Simulation summary

BaCu (space group R-3m), neutral O interstitial, 28-atom cell by DFT (r2SCAN) => maximum host-atom displacement 0.389 Å
Ac1 N4 V1 Zn2 (space group #121), neutral N monovacancy ($\mathrm{v_{N}}$), 32 atoms/cell by DFT (r2SCAN) => maximum host-atom displacement 0.107 Å